{"compound": "orthorhombic SnICl", "space_group": "Pmn21", "system": "carriers: electrons", "method": "HSE06 with spin-orbit coupling where it matters, at 300 K", "HSE06 electron DOS mass [m₀]": 1.23}
{"compound": "HgGa2Si6Se2", "space_group": "P-3m1", "method": "HSE06 with spin-orbit coupling where it matters, at 300 K", "HSE06 electron DOS mass [m₀]": 1.86}
{"compound": "stannite Cu2CdSnS4", "method": "HSE06 with spin-orbit coupling where it matters, at 300 K", "HSE06 electron DOS mass [m₀]": 0.16}
{"compound": "monoclinic ThTeSe2", "space_group": "P21/m", "system": "carriers: both", "method": "HSE06 with spin-orbit coupling where it matters, at 300 K", "HSE06 electron DOS mass [m₀]": 1.04, "HSE06 hole DOS mass [m₀]": 1.61}
{"compound": "tetragonal PbSn2PoTe2", "space_group": "I4/mmm", "method": "HSE06 with spin-orbit coupling where it matters, at 300 K", "HSE06 electron DOS mass [m₀]": 1.34}
{"compound": "wurtzite ZnO", "space_group": "P63mc", "method": "HSE06 with spin-orbit coupling where it matters, at 300 K", "HSE06 electron DOS mass [m₀]": 0.25}
{"compound": "cubic TiO2", "space_group": "Fd-3m", "method": "HSE06 with spin-orbit coupling where it matters, at 300 K", "HSE06 electron DOS mass [m₀]": 1.62}
{"compound": "trigonal GeSe", "space_group": "P3m1", "method": "HSE06 with spin-orbit coupling where it matters, at 300 K", "HSE06 electron DOS mass [m₀]": 0.77}
{"compound": "rhombohedral InSiPS", "space_group": "R3m", "method": "HSE06 with spin-orbit coupling where it matters, at 300 K", "HSE06 electron DOS mass [m₀]": 1.40}
{"compound": "orthorhombic ZnInNS", "space_group": "Pmn21", "method": "HSE06 with spin-orbit coupling where it matters, at 300 K", "HSE06 electron DOS mass [m₀]": 0.14}
{"compound": "Na2HgSiO4", "space_group": "I-4", "method": "DFT-HSE06", "HSE06 electron DOS mass [m₀]": 0.48, "HSE06 Fermi surface complexity factor for electrons": 1, "effective mass m* of electrons along the axis of smallest mass from the HSE06 hybrid functional [m₀]": 0.45, "HSE06 electron effective mass along the heaviest direction [m₀]": 0.50, "assured electron complexity factor (HSE06)": 1, "assured DOS mass md* for electrons from HSE06 [m₀]": 0.48}
{"compound": "InAs7Se12", "space_group": "Pmc21", "system": "carriers: electrons", "method": "HSE06 with spin-orbit coupling where it matters, at 300 K", "HSE06 electron DOS mass [m₀]": 1.13}
{"compound": "monoclinic IrSiSe", "space_group": "P21/c", "system": "carriers: electrons", "method": "HSE06 with spin-orbit coupling where it matters, at 300 K", "HSE06 electron DOS mass [m₀]": 1.34}
{"compound": "trigonal CuSi2P3", "space_group": "P31", "system": "carriers: electrons", "method": "HSE06 with spin-orbit coupling where it matters, at 300 K", "HSE06 electron DOS mass [m₀]": 1.56}
{"compound": "tetragonal CuAlSi2P4", "space_group": "I-4", "method": "HSE06 with spin-orbit coupling where it matters, at 300 K", "HSE06 electron DOS mass [m₀]": 0.53}
{"compound": "rhombohedral MgSb2I2", "space_group": "R-3m", "system": "carriers: electrons", "method": "HSE06 with spin-orbit coupling where it matters, at 300 K", "HSE06 electron DOS mass [m₀]": 2.06}